DFT results

Q: What does r2SCAN+rVV10 give for Ag3 C16 Cl6 Cs3 in Pm, No. 6?
A: The magnetic moment is 0.00 Bohr magnetons per atom.

Task: estimate the r²SCAN result for Ag2 F7 K1 in C2/c, No. 15.
Answer: magnetic moment 0.00 Bohr magnetons per atom

Task: estimate the r²SCAN result for As2 Nb1 Ni1 in Pnma, No. 62.
Answer: magnetic moment 0.00 Bohr magnetons per atom

Task: estimate the GGA-PBE result for Cu1 Ge1 Lu1 in P6_3mc, No. 186.
Answer: magnetic moment 0.00 Bohr magnetons per atom

Task: estimate the r²SCAN result for Sr4Ni3O9 in C2.
Answer: magnetic moment 0.00 Bohr magnetons per atom

Task: estimate the r²SCAN result for Ac2 Li1 O6 Os1 in P2_1/c, No. 14.
Answer: magnetic moment 0.00 Bohr magnetons per atom

Q: What does r2SCAN+U give for F4 Fe1 Li1 in P-42_1m, No. 113?
A: The magnetic moment is 0.00 Bohr magnetons per atom.

Task: estimate the r2SCAN+rVV10 result for Au3 O2 Rb5 in Pbam, No. 55.
Answer: magnetic moment 0.00 Bohr magnetons per atom

Task: estimate the r²SCAN result for B2 Ca1 Ni1 Rh2 in Cmmm, No. 65.
Answer: magnetic moment 0.00 Bohr magnetons per atom

Q: What does r2SCAN+rVV10 give for Bi2 Hg1 Ra2 in Cmc2_1, No. 36?
A: The magnetic moment is 0.00 Bohr magnetons per atom.

Q: What does r²SCAN give for Li7 Pd1 in Fm-3m, No. 225?
A: The magnetic moment is 0.00 Bohr magnetons per atom.

Task: estimate the GGA-PBE result for Lu4 O5 S1 in P-3m1, No. 164.
Answer: magnetic moment 0.00 Bohr magnetons per atom

Task: estimate the r²SCAN result for MgPt(CN)2 in P63/mmc.
Answer: magnetic moment 0.00 Bohr magnetons per atom

Q: What does GGA-PBE give for Cl6 K3 Lu1 in R3, No. 146?
A: The magnetic moment is 0.00 Bohr magnetons per atom.

Q: What does r²SCAN give for Be1 Te1 in R3m, No. 160?
A: The magnetic moment is 0.00 Bohr magnetons per atom.

Task: estimate the r2SCAN+U result for Cr4 O11 in C2/m, No. 12.
Answer: magnetic moment 0.00 Bohr magnetons per atom